DFT results

- Mn-Co compound Mn2Co5 in C2/m: DFT (PBEsol) density of electronic states g(E) within roughly 0.4 eV on either side of the Fermi level 1.329 states/eV per atom, spin polarisation near the Fermi level -29.65 %, maximum spin magnetic moment on a single atom 1.643 μ_B
- Ba-Zn-In-Sn compound Ba2Zn4In3Sn in P-4m2, substitutional gold on the zinc site (AuZn) (site 2 of 3), 1/16 substitution: r2SCAN meta-GGA density of electronic states g(E) within roughly 0.4 eV on either side of the Fermi level 0.397 states/eV per atom
- AlGeTe3, two-dimensional crystal: DFT (PBEsol) density of electronic states g(E) within roughly 0.4 eV on either side of the Fermi level 0.383 states/eV per atom
- GaTaO4 in Pna21: DFT (PBEsol) ΔHf -2.50 eV per atom
- Ti2RuNiSb2 in I-42d, (110) surface, 4.2 Å film: HISS computed smallest valence-to-conduction band gap at the same k-point 0.946 eV
- MnNiCu2 in I-4m2: MS-B86bl (remark: doubtful: it includes the strain energy of another functional's geometry) ΔHf -0.07 eV per atom
- Al2CO in P-4m2, neutral carbon vacancy defect (VC), 32-atom supercell, referenced to the pure elements: HSE06 hybrid DFT (remark: doubtful: it includes the strain energy of another functional's geometry) formation energy 2.78 eV
- Mg-In-Ga compound Mg6In2Ga in P-62m, (10-10)-oriented surface, slab thickness = 13.9 Å: HSE06 hybrid DFT (remark: doubtful: the k-mesh, or the interpolation on it, may be too coarse) density of electronic states g(E) within roughly 0.2 eV on either side of the Fermi level 0.240 states/eV per atom
- ordered PbSe0.75Te0.25 in P4/mmm, substitutional bismuth on the tellurium site (BiTe), 1/4 substitution: r2SCAN meta-GGA ΔE_sub 1.68 eV
- IO2PbSb in P21/m, (010)-oriented surface, slab thickness = 10.6 Å: HSEsol IP 5.99 eV
- S6Se4Sn3Ti2 in P3m1, substitutional arsenic on the selenium site (AsSe) (site 1 of 4), 1/12 substitution: HSE06+D3(BJ) computed largest Eg near the Fermi energy 0.236 eV, computed E_LUMO − E_HOMO 0.000 eV
- alpha-As2Te3 in C2/m, substitutional calcium on the tellurium site (CaTe) (site 2 of 3), 1/18 substitution: HSE06+D3(BJ) computed largest Eg near the Fermi energy 0.209 eV, computed E_LUMO − E_HOMO 0.209 eV; vs expt.: undoped As2Te3 (monoclinic, C2/m): band gap 1.0 eV (0 K)